DFT results

* interstitial F in a stack of amorphous SiO2 between Ru(0001) electrodes with 1.1 more O per nm², 8.2 Å from the electrode's outer plane at interface 1, in the amorphous SiO2, 10.5×10¹³ per cm²: HSE06 (remark: one site in one model; includes another atom's leaving its site; a lone defect's would differ; run without spin; only one void was searched; not checked against measurements) formation energy with E_F at the electrode Fermi level, relative to F₂ molecules -2.35 eV
* interstitial O atom in a TiN(111)/amorphous HfO₂/TiN(111) structure with 5.2 O/nm² added, distance to the outermost electrode plane 1.3 Å, interface 1, sheet density 8.6×10¹³ cm⁻²: HSE06 (remark: one site in one model; the defect moves or rebonds away from this site; includes a wider rearrangement of the stack; run without spin; not checked against measurements) formation energy with E_F at the electrode Fermi level, relative to O₂ molecules -5.54 eV
* Ti vacancy in a stack of monoclinic HfO2(001) between Ti3AlC(001) electrodes, first atomic layer on the electrode side of interface 1, site bound to 4 Al, 1 C and 1 O, 7.5×10¹³ defects/cm²: PBEsol (remark: one site in one model; includes another atom's leaving its site; not checked against measurements) formation energy at the electrode's Fermi level (against hcp Ti) 2.97 eV
* Ti vacancy in a stack of orthorhombic Hf0.5Zr0.5O2 between TiN(111) electrodes with 5.6 more O per nm², outermost electrode layer at interface 1, site coordinated by 3 N + 3 O, 6.3×10¹³ cm⁻²: LAK (remark: one site in one model; not checked against measurements) formation energy at the electrode's Fermi level (against hcp Ti) 0.62 eV
* N vacancy in an O-enriched stack of amorphous HfO₂ between TaN(001) electrodes, 4.8 extra O per nm², in the electrode, 4.4 Å from interface 1, coordinated by 6 Ta, 8.0×10¹³ cm⁻²: r2SCAN (remark: one site in one model; not checked against measurements) formation energy with E_F at the electrode Fermi level, relative to N₂ molecules 0.76 eV
* interstitial F in a stack of orthorhombic Hf0.5Zr0.5O2 between W(001) electrodes with 6.0 more O per nm², distance to the outermost electrode plane 2.5 Å, interface 1, sheet density 7.5×10¹³ cm⁻²: LAK (remark: one site in one model; the defect moves or rebonds away from this site; includes a wider rearrangement of the stack; far spins add noise; not checked against measurements) formation energy with E_F at the electrode Fermi level, relative to F₂ molecules -5.24 eV
* O vacancy in amorphous ZrO₂ stack with Pt(111) electrodes, within the amorphous ZrO₂ layer, d = 5.9 Å from the electrode's outermost plane, interface 1, 3 Zr neighbours, 9.9×10¹³ cm^-2: r2SCAN (remark: one site in one model; the defect moves or rebonds away from this site; includes another atom's leaving its site; only metastable here; includes a wider rearrangement of the stack; a lone defect's would differ; not checked against measurements) formation energy with E_F at the electrode Fermi level, relative to O₂ molecules 2.77 eV, energy cost of moving oxygen from this site to an interstitial site deep in the electrode (negative when favourable) 3.67 eV, interface segregation energy of O from this site, nearer interface (negative if favourable) 1.25 eV
* substitutional Al on the N site in the TiN(001)/m-ZrO₂(010)/TiN(001) MIM stack, O-rich by 5.5 per nm², z = 2.0 Å from the electrode's outer plane, interface 1, 5 Ti coordination, 9.2×10¹³ cm⁻²: HSE06 (remark: one site in one model; the defect moves or rebonds away from this site; includes another atom's leaving its site; a hybrid's energy for a metal is a doubtful reference; not checked against measurements) formation energy at the electrode's Fermi level (against fcc Al and N2 molecules) -2.64 eV
* Al on Mo's site in a stack of monoclinic HfO2(010) between Mo(110) electrodes, in the electrode's outer plane at interface 1, at a site bonded to 10 Mo + 1 O, 9.4×10¹³ per cm²: HSE06 (remark: one site in one model; a hybrid's energy for a metal is a doubtful reference; not checked against measurements) formation energy at the electrode's Fermi level (against fcc Al and bcc Mo) -1.11 eV
* O interstitial in a TiN(001)/amorphous Al₂O₃/TiN(001) stack, distance to the outermost electrode plane 1.9 Å, interface 1, sheet density 8.6×10¹³ cm⁻²: LAK (remark: one site in one model; the defect moves or rebonds away from this site; includes a wider rearrangement of the stack; not checked against measurements) formation energy with E_F at the electrode Fermi level, relative to O₂ molecules -5.16 eV
* interstitial O in a stack of amorphous Ta2O5 between TiN(001) electrodes with 5.2 more O per nm², 1.8 Å from the electrode's outer plane at interface 1, 8.6×10¹³ per cm²: HSE06 (remark: one site in one model; includes a wider rearrangement of the stack; not checked against measurements) formation energy with E_F at the electrode Fermi level, relative to O₂ molecules -1.08 eV
* Mo vacancy in a stack of amorphous Al2O3 between Mo(110) electrodes, outermost electrode layer at interface 1, site coordinated by 3 Al + 10 Mo, 8.9×10¹³ cm⁻²: PBEsol (remark: one site in one model; the defect moves or rebonds away from this site; includes a wider rearrangement of the stack; not checked against measurements) formation energy at the electrode's Fermi level (against bcc Mo) 1.05 eV